otherwise H-saturated Si(111) surface, band of the antisymmetric Si-H stretch of SiH3 bonded to Si (2 modes per cell) at the reacting site after the step SiH4(g) → SiH3* + H* (at two neighbouring top atoms (bare Si and bare Si)), slab model with a cell area of 1.2 nm²; r²SCAN+rVV10 (remark: not checked against measurements; this method's intensities are noisy on Si and Ge, and weak ones by twofold or more; the product may have lower forms); infrared intensity (per cell, field normal to the surface) 0.2 km/mol
(101)-oriented alpha-cristobalite SiO2 with 4.9 Q3 Si-OH surface sites per nm², band of the antisymmetric Mo-Cl stretch of Cl bonded to Mo (the lower in wavenumber of 2 such; one mode per cell) at the reacting site before the step O-MoCl4* + NH3 → O-MoCl3(NH2)* + HCl (earlier: MoCl5 binds at O-H and loses Cl as HCl), slab model with a cell area of 1.6 nm²; PBEsol (remark: not checked against measurements; less sure, as it couples to atoms that were held); infrared intensity (per cell, field normal to the surface) 3.8 km/mol
(0001) face of beta-Si3N4 carrying 6.0 NH2 sites and 6.0 NH sites per nm², band of the symmetric N-H stretch of weakly hydrogen-bonded NH2 bonded to Hf and Si (one mode per cell) at the reacting site after the step N-HfCl3* + NH3 → N-HfCl2(NH2)* + HCl (earlier: HfCl4 binds at N-H and loses Cl as HCl), slab model with a cell area of 1.5 nm²; PBEsol (remark: not checked against measurements; the product may have lower forms; rough, from few k-points); infrared intensity (per cell, summed over both in-plane directions) 83 km/mol